First-principles data

[PET-MAD corrected by r2SCAN, by classical dynamics] orthorhombic Ac2 Mg1 O4 (space group Cmce, no. 64), element: O, temperature: 1200, vacancies: 2: activation energy for O diffusion with 2% O vacancies from MD with a DFT-corrected potential = 0.91 eV
[PET-MAD corrected by r2SCAN, by classical dynamics] tetragonal scheelite BiVO4 (space group I4_1/a, no. 88), element: O, temperature: 1200, vacancies: 2 (remark: the mean slope of a curved Arrhenius plot): activation energy for O diffusion with 2% O vacancies from MD with a DFT-corrected potential = 1.27 eV